According to r2SCAN+rVV10, CuReBr$_6$ in C2/m has a heat of formation of -0.38 eV/atom.
At the r2SCAN+U level, Tl3UI2F6 in C2/m shows a heat of formation of -2.43 eV/atom.
According to r2SCAN, Sr$_8$Au$_2$Sn in C2/m has a heat of formation of -0.43 eV/atom.
At the r2SCAN level, TaVIr2 in P4/mmm shows a heat of formation of -0.62 eV/atom.
According to r2SCAN, CaYCuSi$_3$ in Fmmm has a heat of formation of -0.67 eV/atom.
At the r2SCAN+rVV10 level, SrYCuTe3 in Pnma shows a heat of formation of -1.42 eV/atom.
According to r2SCAN, ScTi$_5$In$_2$ in Amm2 has a heat of formation of -0.20 eV/atom.
At the r2SCAN level, MnAlSi in P4/nmm shows a heat of formation of -0.28 eV/atom.